At the optB88-vdW//rev-vdW-DF2 level, the surface reaction CH<sub>2</sub>CCCHCHCHCO_ads → CH<sub>2</sub>CCCHCHCHC_ads + O_ads on single-crystal Rh(211) (remark: the same calculation in rev-vdW-DF2 missed its lab check) shows an E<sub>TS</sub> − E<sub>IS</sub>, with the adsorbed reactant as initial state of 0.94 eV.
According to RPBE//rev-vdW-DF2, the dissociation of adsorbed CH<sub>2</sub>NH into adsorbed CHNH and H on the Co/Si-terminated CoSi<sub>2</sub>(110) surface has an E<sub>TS</sub> − E<sub>IS</sub>, with the adsorbed reactant as initial state of 0.75 eV and a TS energy vs. gas-phase reactant of -0.57 eV.
At the r2SCAN+rVV10//rev-vdW-DF2 level, scission of SiH<sub>3</sub>CH<sub>2</sub>CHCH<sub>2</sub>* into SiH<sub>2</sub>CH<sub>2</sub>CHCH<sub>2</sub>* and H* on Si-terminated MnP-type RhSi(011) (cell axes ordered b < a < c) (remark: the same calculation in rev-vdW-DF2 missed its lab check; it probably has a faster way to split; the saddle is mainly another motion than the bond's breaking) shows an E<sub>TS</sub> − E<sub>IS</sub>, with the adsorbed reactant as initial state of 0.12 eV and a TS energy vs. gas-phase reactant of -1.06 eV.
At the rev-vdW-DF2 level, the surface reaction CH<sub>3</sub>CH_ads → CH<sub>3</sub>C_ads + H_ads on single-crystal Ru(10-15) (remark: this method missed its lab check) shows an E<sub>TS</sub> − E<sub>IS</sub>, with the adsorbed reactant as initial state of 0.25 eV.
According to optB88-vdW//rev-vdW-DF2, the reaction MoO(OH)Br2* → MoO2Br2* + H* on Mo(111) (remark: the same calculation in rev-vdW-DF2 missed its lab check; only an estimate, as no saddle converged) has an E<sub>TS</sub> − E<sub>IS</sub>, with the adsorbed reactant as initial state of 0.58 eV.
According to RPBE//rev-vdW-DF2, the reaction AlH3Cl* → AlH3* + Cl* on Al/Co-terminated CoAl(110) has an E<sub>TS</sub> − E<sub>IS</sub>, with the adsorbed reactant as initial state of 0.20 eV.
According to RPBE//rev-vdW-DF2, splitting of chemisorbed Al(CH<sub>3</sub>)I<sub>2</sub> into adsorbed Al(CH<sub>3</sub>)I and an iodine adatom on Al-terminated Al<sub>3</sub>Ta(110) has an E<sub>TS</sub> − E<sub>IS</sub>, with the adsorbed reactant as initial state of 0.25 eV and a TS energy vs. gas-phase reactant of -0.95 eV.
According to r2SCAN+rVV10//rev-vdW-DF2, the Ti(NH<sub>3</sub>)* ⟶ Ti* + NH<sub>3</sub>* dissociation on the mixed N/Ti-terminated (100) facet of TiN (remark: the same calculation in rev-vdW-DF2 missed its lab check) has an E<sub>TS</sub> − E<sub>IS</sub>, with the adsorbed reactant as initial state of 0.39 eV.